First-principles data

orthorhombic yttrium disilicate in Pnma
functional: r²SCAN
hole effective mass along the b axis: 2.6 m_e
hole mass parallel to the c-axis: 4.4 m_e